First-principles data

Calculations on monoclinic titanium disulfide (space group No. 12) with LDA yield a near-Fermi-level density of states (DOS, window half-width ≈ 0.4 eV) of 0.257 states/eV per atom. With r²SCAN, we obtain for V12Cr2SiGe (space group Fm-3) a near-Fermi-level density of states (DOS, window half-width ≈ 0.4 eV) of 0.905 states/eV per atom.